Computed values

- RbMoSbO6 (Imma): r²SCAN G-modulus 88 GPa, E 214 GPa
- ThSiTe (I4/mmm): r²SCAN G-modulus 44 GPa, E 111 GPa
- Al2SiSe (I-42d): r²SCAN G-modulus 36 GPa, E 91 GPa
- ScCuIn2 (Cmcm): PBEsol G-modulus 40 GPa, E 105 GPa